First-principles data

* TiTa2Ru (space group F-43m, No. 216), at 9 gigapascals: AM05 (remark: without LO-TO splitting) ω_max(Γ) 277 cm-1
* MnCuZn6 (space group P4/mmm, No. 123), (001)-plane biaxial strain: +2%: PBEsol+SOC net magnetization 0.39 Bohr magnetons per atom